DFT results

Compound, Space group, System, Theory, Linear thermal expansion coefficient at 300 K from molecular dynamics with a universal interatomic potential [×10⁻⁶ K⁻¹]
Sc2Fe3Si, P63/mmc, temperature: 1600, "PET-OMat, by classical dynamics at 300 K", 14.6
Ta4FeGa, P4/mcc, temperature: 1600, "PET-OMat, by classical dynamics at 300 K", 9.4
UZr3N4, P2/c, temperature: 1600, "PET-OMat, by classical dynamics at 300 K", 8.7
MgHf5N6, C2/m, temperature: 1600, "PET-MAD, by classical dynamics at 300 K", 8.6
α-Nb2C, Pnma, temperature: 1600, "PET-MAD, by classical dynamics at 300 K", 4.9
Pd3Sn4, C2/m, temperature: 1200, "PET-MAD, by classical dynamics at 300 K", 15.2
Ti2CdC, P63/mmc, temperature: 1600, "PET-MAD, by classical dynamics at 300 K", 9.6
Sr2LaSbO6, P21/c, temperature: 1600, "PET-MAD, by classical dynamics at 300 K", 10.4
Ta2V2C3, C2/m, temperature: 1600, "PET-MAD, by classical dynamics at 300 K", 6.8
Mo3C2, R-3c, temperature: 1600, "PET-MAD, by classical dynamics at 300 K", 8.1
Sc6RhTe2, P-62m, temperature: 1200, "PET-OMat, by classical dynamics at 300 K", 14.8